{"compound": "BaCaNi3Ge2", "space_group": "Pmma", "system": "(001) surface plane", "method": "RPBE", "RPBE adsorption energy of OH [eV]": -2.03, "RPBE-calculated chlorine adsorption energy ΔE_Cl* [eV]": -2.96, "relative adsorption energy E_ad(Cl) − E_ad(OH) at the RPBE level [eV]": -0.929}
{"compound": "B8 AlAs", "system": "(11-22) surface plane", "method": "RPBE", "RPBE adsorption energy of OH [eV]": -1.16, "RPBE-calculated chlorine adsorption energy ΔE_Cl* [eV]": -1.15, "relative adsorption energy E_ad(Cl) − E_ad(OH) at the RPBE level [eV]": 0.005}
{"compound": "Mg2HfZr2", "space_group": "R-3m", "system": "(0001) surface plane, slab: large", "method": "RPBE", "RPBE adsorption energy of OH [eV]": -1.578}
{"compound": "AlGe", "space_group": "P-1", "system": "(001) surface plane", "method": "RPBE", "RPBE adsorption energy of OH [eV]": -0.39, "RPBE-calculated chlorine adsorption energy ΔE_Cl* [eV]": -0.83, "relative adsorption energy E_ad(Cl) − E_ad(OH) at the RPBE level [eV]": -0.447}